Calculations on the gas-phase ion-pair formation e⁻ + HfF4(py) → HfF3(py)⁺ + F⁻ + e⁻ (py: pyridine) with B2GP-PLYP-D3(BJ)//ωB97X-D3(BJ) (remark: not checked against measurements) yield a thermochemical threshold energy at 0 K of 8.83 eV.
With PBEsol ΔSCF on r²SCAN geometries, we obtain for an O atom (bonded to 3 Hf at 2.00 to 2.08 Å; 3.1 Å from the defect's centre; 4.4 Å into the monoclinic HfO2(010) from the electrode's outer plane) at interstitial O (1.7 Å into the monoclinic HfO2(010) from the electrode's outer plane) in a stack of monoclinic HfO2(010) between TiN(001) electrodes with 3.7 more O per nm² (remark: atoms' shifts narrowly missed their lab check; one small model of the interface; includes a wider rearrangement of the stack; the oxide's binding energies are probably too high) a core-level O 1s binding energy (from the Fermi level, calibrated to one measured line) of 530.80 eV.
Calculations on diffusion of the Al self-interstitial in bulk CsCl-type NiAl with RPBE (remark: not checked against measurements; the defect's lowest form includes an antisite, and might come apart) yield a migration barrier of 0.29 eV.
With HSE06, we obtain for V_O + 2 H near the a-HfO₂/a-InGaZn₄O₇ interface (d_int = 2.7 Å (in a-InGaZn₄O₇, from interface #1)) (remark: one site in one model; includes a wider rearrangement of the stack; a lower structure may be missing; the passivant doesn't stay bonded at the defect; not checked against measurements) a binding energy (positive if bound) relative to 2 separate atoms of interstitial H 5.8 Å into the amorphous InGaZn4O7 (Fermi level at the VBM of amorphous InGaZn4O7) of 0.98 eV and a binding energy (positive if bound) relative to 2 separate atoms of interstitial H 5.8 Å into the amorphous InGaZn4O7 (Fermi level at the CBM of amorphous InGaZn4O7) of 0.98 eV.
Calculations on one V atom on free-standing monolayer 1H-MoSe2 with one Se vacancy in the upper face (where it lands from above) with r²SCAN+rVV10 (remark: this method missed its lab check) yield a height above the sheet's mid-plane of 1.87 Å.
Calculations on an I atom (bonded to Si) of intact adsorbed SiH2I2 on β-Si₃N₄(0001) surface with 6.0 NH₂ and 6.0 NH groups per nm² (at a coverage of 0.67/nm²) with r²SCAN+rVV10 yield a bond length I-Si of 2.48 Å and a height above the adsorbate-free surface's top heavy atom of 3.2 Å.
Calculations on a Tiᵢ center in sinoite (Si₂ON₂) (Δμi = 0 for all elements, relative to the elemental phases) with HSE06 (remark: a lower state may be missing; a hybrid suits this metal reservoir poorly; not checked against measurements) yield a formation energy with Fermi level at valence band top (charge -1) of 8.71 eV, a formation energy with Fermi level at valence band top (charge -2) of 14.01 eV and a formation energy with Fermi level at valence band top (charge -3) of 20.27 eV.
Calculations on an isolated pair of neutral Sc and Re atoms (lowest electronic state found, relative to the separate atoms) with scalar-relativistic Hartree-Fock (remark: not checked against measurements; lacks spin-orbit coupling, which matters here) yield an interaction energy (1.6 Å apart) of 10.32 eV, an interaction energy (1.8 Å apart) of 5.272 eV and an interaction energy (2 Å apart) of 3.079 eV.